orthorhombic Sc$_{3}$BO$_{6}$ (space group Pnma) by the study of doping limits (r2SCAN, against HSE06's band edges) => p-type doping limit above the valence-band top 1.38 eV, n-type doping limit below the conduction-band bottom 1.12 eV
alpha-lanthanum metaborate by the study of doping limits (r2SCAN, against HSE06's band edges) => p-type doping limit above the valence-band top 1.28 eV, n-type doping limit below the conduction-band bottom 2.35 eV
monoclinic cesium thulium tungsten oxide CsTmW$_{2}$O$_{8}$ (space group C2/c) by the study of doping limits (r2SCAN, against HSE06's band edges) => p-type doping limit above the valence-band top 1.44 eV, n-type doping limit below the conduction-band bottom 0.65 eV
Sr2Ge (space group Fm-3m) by the study of doping limits (r2SCAN, against HSE06's band edges) => p-type doping limit above the valence-band top -0.01 eV, n-type doping limit below the conduction-band bottom -0.86 eV